Calculated properties

Crystal, Symmetry, Method, Formation energy [eV/atom]
Sc3AlO, Pm-3m, DFT-r2SCAN, -1.56